Calculated properties

1. rhombohedral Al₂O₃(0001) covered by RbErS₂(0001): r2SCAN+rVV10 work of separation W_sep 0.485 J m-2, shortest film–substrate distance 2.51 Å, dipole-induced potential shift at the interface -2.68 eV
2. AgInO₂(011̄2) covered by HfN(100): r2SCAN+rVV10 shortest film–substrate distance 2.04 Å, dipole-induced potential shift at the interface -2.08 eV